Crystal & Space group & Theory & Remark & Optical absorption edge at 1 μm⁻¹ (direct transitions only) [eV] & Calculated optical absorption onset relative to E_g [eV] & Optical absorption edge at 10 μm⁻¹ (direct transitions only) [eV] & Linear absorption coefficient (direct transitions, 589 nm) [per μm] & Ideal solar conversion efficiency of a 0.5 micron thick PV cell without phonon-assisted absorption [%] \\
\hline
K3NdY2Se6 & C2/m & r²SCAN+rVV10 shifted to the HSE06 gap & 4f levels left out & 3.44 & 0.72 & 3.56 & 0.00 & 1.3 \\
C14H20Cl2N2Na2O7S2 & C2 & r²SCAN+rVV10 shifted to the HSE06 gap & - & 4.76 & 0.04 & 4.83 & 0.00 & 0.0 \\